Pt4SiGe3 (space group Pm), +3% biaxial strain in the (001) plane, other dimensions held; DFT-r2SCAN; calculated band gap: 0.0 eV
rhombohedral SbInSe₂Te (space group R3m, No. 160); DFT (LDA) (remark: doubtful: the gap is so narrow that the bands may be crossed or inverted); calculated band gap: 0.1 eV
zinc blende SiGe; DFT-HSE06; calculated band gap: 1.1 eV; vs observed: Si0.5Ge0.5 (alloy, amorphous): optical gap 1.43 eV (film, hydrogenated a-Si,Ge:H, about 50 at.% Ge, magnetron sputtered, Tauc plot)
monoclinic K₂SnBr₆, -1% biaxial strain in the (001) plane; DFT-PBEsol; calculated band gap: 1.7 eV
tetragonal NaGaTe₂ (space group I4/mcm, No. 140); DFT-r2SCAN; calculated band gap: 0.4 eV
NaCl-type GaN; HSE06@PBE; calculated band gap: 1.4 eV; vs observed: GaN (P63mc): band gap 3.44 eV (direct)
trigonal GeBi₃SbS₇ (space group P3m1, No. 156), -3% biaxial strain in the (0001) plane, other dimensions held; HSE06@PBE; calculated band gap: 0.8 eV
ceria (CeO₂) (space group Fm3̄m, No. 225), -1% biaxial strain in the (111) plane; r²SCAN0; calculated band gap: 4.7 eV; vs observed: unstrained CeO2 (Fm-3m): band gap 3.2 eV (bulk)
MoS₂, 2D sheet, +1% biaxial strain in its plane; DFT-HSE06; calculated band gap: 2.2 eV
rock-salt NaF (space group Fm-3m); GW (G₀W₀@LDA); calculated band gap: 10.8 eV; vs observed: band gap 11.6 eV (NaCl structure)
monoclinic ZrTi₃N₄ (space group C2/m, No. 12); DFT-r2SCAN; calculated band gap: 0.0 eV
calcite-type ZnCO₃, -2% biaxial strain in the (10-10) plane; mBJ; calculated band gap: 6.1 eV